DFT results

Task: estimate the SevenNet-0+D3(BJ) (machine-learned potential) result for Mg₂C in No. 225 (+3% biaxial strain in the (001) plane).
Answer: volume 13.4 Å³ per atom